Computed values

At the PBE level, rhombohedral TiTaCSi (R3m) (at 3 GPa) shows a change in volume of -1.604 %.
According to PBEsol, β-Zr$_{2}$N$_{2}$S (at 1.5 GPa) has a change in volume of -0.852 %.